| formula | case | functional | remark | ¹⁷O quadrupole coupling constant (C_Q) [MHz] |
|---|---|---|---|---|
| non-crystalline InGaZnO$_{4}$ | O atom (bonded to 2 In and 2 Zn; 2.97 Å from the defect) at an O vacancy holding two H (charge 0; as two H on metals; the missing O was bonded to 1 In, 1 Ga and 1 Zn; nearest metals Ga at 1.8 Å, Zn at 2.2 Å, In at 2.3 Å, Zn at 2.8 Å and Ga at 3.6 Å) | LAK on r²SCAN geometries | such values missed their lab check; a learned potential made the glass; includes a lasting rearrangement of the glass | -1.57 |
| amorphous oxide of In and Ga in the atomic ratio 3:1 | O atom (bonded to 1 In and 2 Ga; 2.72 Å from the defect) at interstitial H (charge -1; as H on metal; nearest metals Ga at 1.5 Å, Ga at 3.0 Å, In at 3.0 Å, Ga at 3.1 Å and Ga at 3.2 Å) | HSE06 on r²SCAN geometries | such values missed their lab check; a learned potential made the glass; usually not the lowest form at this charge | 4.45 |
| amorphous oxide of In and Zn in the atomic ratio 1:5 | O atom (bonded to 1 In and 3 Zn; 2.88 Å from the defect) at interstitial H (charge -1; as H on metal; nearest metals Zn at 1.7 Å, Zn at 1.9 Å, Zn at 2.3 Å, Zn at 2.6 Å and Zn at 3.1 Å) | HSE06 on r²SCAN geometries | such values missed their lab check; a learned potential made the glass; usually not the lowest form at this charge | -2.92 |